Calculated properties

According to r²SCAN+rVV10, RuBr3 in Pmmn has an energy separation between the two highest valence bands of 0.00 eV.